Calculated properties

Calculations on InGa2Y2ScN6 [Amm2] with PET-OMat-S (machine-learned potential) yield an atomic volume of 14.5 Å^3/atom. Calculations on SrPb2Te3 [C2/m] with MACE-MPA-0 (machine-learned potential) yield an atomic volume of 36.5 Å^3/atom. With DFT-PBEsol, we obtain for YScAs [P4/nmm] an atomic volume of 21.5 Å^3/atom. Calculations on RbKCdO2 [I4mm] with DFT-PBEsol yield an atomic volume of 22.6 Å^3/atom. Calculations on Y<sub>2</sub>Zn<sub>6</sub>Ge<sub>3</sub> [P-62m] with DFT-PBEsol yield an atomic volume of 17.4 Å^3/atom. Calculations on CuAg3Cd2Si2S4Te4 [C2] with DFT-r2SCAN yield an atomic volume of 25.8 Å^3/atom. With DFT-r2SCAN, we obtain for MnCu<sub>3</sub>N [Pm-3m] an atomic volume of 11.9 Å^3/atom. With SCAN0, we obtain for CsK<sub>2</sub>OCl [P4/mbm] an atomic volume of 29.3 Å^3/atom. With HISS, we obtain for vacancy-ordered double perovskite Rb<sub>2</sub>SnBr<sub>6</sub> [Fm-3m] an atomic volume of 34.8 Å^3/atom. With PET-MAD-S 1.6 (machine-learned potential), we obtain for YTe<sub>2</sub> [C2/m] an atomic volume of 31.1 Å^3/atom. With EAM (force field), we obtain for Ti<sub>3</sub>MoCo<sub>2</sub> [P4/mmm] an atomic volume of 15.1 Å^3/atom. With PET-OMat-S (machine-learned potential), we obtain for Hf<sub>6</sub>InN [R-3] an atomic volume of 19.9 Å^3/atom. With DFT-PBEsol, we obtain for AgAu<sub>3</sub>Sn<sub>2</sub>S<sub>4</sub>Te<sub>2</sub> [P1] an atomic volume of 26.0 Å^3/atom. Calculations on CoAuSn<sub>6</sub> [R-3] with PET-OMat-S (machine-learned potential) yield an atomic volume of 24.8 Å^3/atom. Calculations on RuRhCoAl3 [P3m1] with MACE-MPA-0 (machine-learned potential) yield an atomic volume of 13.0 Å^3/atom. Calculations on Zn<sub>4</sub>SeTe<sub>2</sub>S [Cm] with DFT (LDA) yield an atomic volume of 23.4 Å^3/atom. With DFT-HSE06, we obtain for ScInS<sub>2</sub> [R-3m] an atomic volume of 22.8 Å^3/atom. Calculations on Mo<sub>6</sub>CuPt [Pm-3] with MACE-MPA-0 (machine-learned potential) yield an atomic volume of 15.4 Å^3/atom. Calculations on MoSn<sub>2</sub>O<sub>6</sub> [P4<sub>2</sub>/mnm] with DFT-PBEsol (remark: doubtful) yield an atomic volume of 12.0 Å^3/atom. Calculations on Sc<sub>3</sub>Zn<sub>7</sub>Ga<sub>2</sub> [C2/m] with DFT-r2SCAN yield an atomic volume of 16.4 Å^3/atom. Calculations on Co<sub>3</sub>Al [I4/mmm] with DFT-PBEsol yield an atomic volume of 11.0 Å^3/atom. With PET-OMat-S (machine-learned potential), we obtain for Mo<sub>2</sub>W<sub>6</sub>Cr [Immm] an atomic volume of 15.6 Å^3/atom. With r2SCAN+rVV10, we obtain for Ca<sub>4</sub>Fe<sub>4</sub>P<sub>4</sub>C<sub>3</sub>N [I4mm] an atomic volume of 14.2 Å^3/atom. Calculations on CaPdGe [P21/c] with r2SCAN+rVV10 yield an atomic volume of 20.2 Å^3/atom. With DFT-r2SCAN, we obtain for La<sub>4</sub>Pt<sub>3</sub>Pb [Pmm2] an atomic volume of 27.4 Å^3/atom. With DFT-r2SCAN, we obtain for Cs2Tl3Cl5 [C2/m] an atomic volume of 37.2 Å^3/atom. With MACE-MPA-0 (machine-learned potential), we obtain for WPt<sub>3</sub> [P6<sub>3</sub>/mmc] an atomic volume of 15.4 Å^3/atom. With PET-MAD-S 1.6 (machine-learned potential), we obtain for MgHfPt<sub>2</sub>Sb<sub>2</sub> [I-42d] an atomic volume of 21.3 Å^3/atom. Calculations on Fe<sub>2</sub>Si<sub>8</sub>As<sub>3</sub>P<sub>5</sub> [P1] with DFT-HSE06 yield an atomic volume of 16.5 Å^3/atom. Calculations on Zr<sub>8</sub>Ga<sub>4</sub>BC<sub>3</sub> [R-3m] with PET-OMAD-S (machine-learned potential) yield an atomic volume of 16.7 Å^3/atom. Calculations on HfTiIr4Ga2 [Cmmm] with DFT-HSE06 yield an atomic volume of 14.9 Å^3/atom. With MACE-MPA-0 (machine-learned potential), we obtain for Mg<sub>3</sub>Au<sub>2</sub>InGe<sub>3</sub> [Cm] an atomic volume of 20.8 Å^3/atom.